Calculated properties

Crystal; Space group; System; Theory; Remark; Isotropic ²⁷Al hyperfine coupling a [MHz]; Axial ²⁷Al hyperfine coupling b (A∥ = a + 2b) [MHz]
α-Al₂O₃; -; complex of a carbon atom occupying an aluminum lattice site and a vacancy on the aluminum sublattice (C_Al–V_Al), charge 0, spin 1, about C1 symmetry, nucleus: Al with 6 O at 1.81 to 2.05 Å, 10.75 Å from the atom with the most spin; DD-PBE0 on HSE06 geometries; "the ground state is unsure; the isotropic part lacks core polarization"; -11.0; 0.51
wurtzite AlN; P63mc; Sc on Al's site next to Zr on Al's site, charge 0, spin 1/2, about C1 symmetry, nucleus: Al with 4 N at 1.88 to 1.89 Å, 5.31 Å from the atom with the most spin; r²SCAN on HSE06 geometries; the isotropic part lacks core polarization; 16.4; 0.79
β-Ga₂O₃; -; complex of an aluminum atom occupying a gallium lattice site and a titanium atom occupying a gallium lattice site (Al_Ga–Ti_Ga), charge 0, spin 1/2, on the Ga site with 6 O at a mean 2.00 Å and the Ga site with 6 O at a mean 2.00 Å, about C1 symmetry, nucleus: Al with 6 O at 1.87 to 2.00 Å, part of the defect, 3.04 Å from the atom with the most spin; r²SCAN on HSE06 geometries; "rough, as it's sensitive to the k-mesh; the isotropic part lacks core polarization"; 30.6; 0.99
ZnO (zinc oxide); -; complex of a silver atom occupying a zinc lattice site and an aluminum atom occupying a zinc lattice site (Ag_Zn–Al_Zn), charge +1, spin 1/2, about C1 symmetry, nucleus: Al with 4 O at 1.75 to 1.79 Å, part of the defect, 3.46 Å from the atom with the most spin; DD-PBE0 on HSE06 geometries; the isotropic part lacks core polarization; -0.01; 0.30
4H-SiC; -; complex of an aluminum atom occupying a silicon lattice site and a beryllium atom occupying a silicon lattice site (Al_Si–Be_Si), 4H polytype, charge -1, spin 1, on the hexagonal site of Si and the hexagonal site of Si, about C1 symmetry, nucleus: Al with 4 C at 1.96 to 2.01 Å, part of the defect, 3.63 Å from the atom with the most spin; r²SCAN on HSE06 geometries; "the ground state is unsure; rough, as it's sensitive to the k-mesh; the isotropic part lacks core polarization"; -8.09; 4.31
α-quartz SiO₂; P3₂21, no. 154; complex of an aluminum atom occupying a silicon lattice site and a gallium atom occupying a silicon lattice site (Al_Si–Ga_Si), charge -1, spin 1/2, about C1 symmetry, nucleus: Al with 4 O at 1.70 to 1.82 Å, part of the defect, 1.82 Å from the atom with the most spin; HSE06; the isotropic part lacks core polarization; -24.7; 1.25
hafnon (HfSiO₄); -; complex of an aluminum atom occupying a silicon lattice site and a lanthanum atom occupying a hafnium lattice site (Al_Si–La_Hf), charge -1, spin 1/2, about C1 symmetry, nucleus: Al with 4 O at 1.69 to 1.75 Å, part of the defect, 1.75 Å from the atom with the most spin; PBEsol on HSE06 geometries; the isotropic part lacks core polarization; -21.2; 0.76